Computed values

Crystal	Space group	Case	Method	net magnetization [μB/atom]
trigonal CoZnO2	P3m1	P3m1 ordering, 33% unlike pairs	SCAN	0.75
tetragonal TaVSe5	I4mm	under 3 GPa	TPSS	0.07